PBEsol run on In2Y3Al3N8 (space group Pm) finished: hole mass (harmonic mean over directions) = 1.370 m_e
r²SCAN run on YBO3 (space group Pm-3m, cubic) finished: hole mass (harmonic mean over directions) = 0.725 m_e